DFT results

According to CAM-B3LYP, C4S6 in P21/c has a calculated smallest direct gap of 5.159 eV.
At the r2SCAN+D3(BJ) level, AsCl3 in R-3 (at 1.5 GPa) shows a calculated smallest direct gap of 3.911 eV.
According to LDA, high-temperature barium metasilicate (-2.4% biaxial strain in the (001) plane) has a calculated smallest direct gap of 4.794 eV.
At the HISS level, PtSeO4 in Cmcm (on the lattice of NiSeO4) shows a calculated smallest direct gap of 2.165 eV.
According to PBEsol+D3, CS14 in R-3m (at 1.5 GPa) has a calculated smallest direct gap of 2.157 eV.
According to PBEsol, InGaPAs in Pmm2 (at 0.5 GPa) has a calculated smallest direct gap of 0.296 eV.
At the r²SCAN level, kyanite (Al2SiO5) in P-1 (+2% biaxial strain in the (001) plane) (remark: doubtful: a label or description may not fit the structure that was computed) shows a calculated smallest direct gap of 6.431 eV. As measured, unstrained Al2SiO5 (kyanite, P-1) has a band gap of 9.4 eV (300 K, normal-incidence specular reflectance).
At the HSE06 level, scheelite-type SrMoO4 in I41/a shows a calculated smallest direct gap of 5.231 eV and a hole mass (harmonic mean over directions) of 2.381 m_e.
According to HSE06+D3(BJ), C6H15N3O7 in P21 has a calculated smallest direct gap of 5.853 eV.
According to MS-B86bl, Pt4ZrS7Se3 in P3m1 (-0.8% biaxial strain in the (0001) plane) (remark: doubtful: the gap is so narrow that the bands may be crossed or inverted) has a calculated smallest direct gap of 0.908 eV.
According to HSE06, KHBr2 in I4/mcm (+3% shear strain between [001] and [100]) has a calculated smallest direct gap of 5.563 eV, a hole mass (harmonic mean over directions) of 1.094 m_e, an energy relative to the unstrained cell of 0.349 meV/atom and a shear stress of 0.127 GPa.
At the HSE06 level, Mg5SSeTe3 in R3m (-1.2% uniaxial strain along [1-100]) shows a calculated smallest direct gap of 2.453 eV, an energy relative to the unstrained cell of 0.595 meV/atom and a uniaxial stress, positive in tension of -0.514 GPa.
At the r2SCAN+rVV10 level, YScIn2N4 in R3m (+3% biaxial strain in the (0001) plane) shows a calculated smallest direct gap of 1.408 eV.
At the evGW@r2SCAN level, C6H8B2O4 in P-1 (+2.4% biaxial strain in the (010) plane) shows a calculated smallest direct gap of 6.692 eV.
At the PBEsol0 level, Pt2SnS4Se2 in P3m1 shows a calculated smallest direct gap of 2.138 eV and a median energy of the optical transitions of 4.338 eV.
At the r2SCAN0 level, AlWO4 in C2/m (+2.4% biaxial strain in the (001) plane) shows a calculated smallest direct gap of 3.322 eV.